Computed values

compound  case  functional  remark  C_Q (e²qQ/h) of ¹⁷O [MHz]  quadrupole asymmetry parameter η
low-density a-InGaZnO4 (ρ = 5.53 g/cm³)  O atom (bonded to 2 In and 1 Ga at 1.92 to 2.14 Å), pristine, quenched model 4  r2SCAN  such values missed their lab check; a learned potential made the glass  4.77  0.46